At the PBE+D3(BJ) level, LiNa2F3 in Immm, #71 (remark: doubtful) shows a hole effective mass m_h* harmonically averaged over directions of 2.702 m0.
According to PBEsol, Sn2GeSi in P-4m2 (+1.2% biaxial strain in the (001) plane) has an atomic volume of 28.2 Å3/atom.
At the GFN1-xTB (tight binding) level, beta-AgI in P63mc shows a minimum optical phonon frequency ω_min at the Γ point (imaginary modes negative) of 30.31 cm-1.
According to PBEsol, fcc lead has an elastic stiffness constant C44 of 19.74 GPa, a VRH Poisson's ratio of 0.381, a longitudinal sound speed in the polycrystalline material of 2.366 km s⁻¹, a shear sound speed (polycrystalline) of 1.039 km s⁻¹ and an elastic Debye temperature θ_D of 112.4 K. Measurements on it find a C44 of 15 GPa (cubic, single crystal, 298 K, adiabatic), a Poisson's ratio of 0.42 (approximate value), a longitudinal speed of sound of 2160 m/s (298 K, annealed), a transverse speed of sound of 0.69 km/s (298 K) and a Debye temperature of 88 K (fcc, 298 K).